Simulation summary

LDA predicts that half-Heusler RuTaSb has a calculated band gap of 0.58 eV.

vdW-DF-C09 gives NbSiP (P4/nmm) (+4.5% shear, axes [001] and [110]) a lowest optical phonon at the zone centre (negative if imaginary) of 131.4 cm⁻¹.

PET-OMat-S (machine-learned potential) predicts that ordered Mg0.4Cd0.4Hg0.2Te (R3m) (-3.6% biaxial strain parallel to (0001), zero out-of-plane strain) (remark: without LO-TO splitting) has a highest zone-center phonon frequency of 284 cm⁻¹.

optPBE-vdW predicts that ordered BCl1.5I1.5 (P-6) (at 1.5 GPa) has a lowest optical phonon at the zone centre (negative if imaginary) of 41.01 cm⁻¹.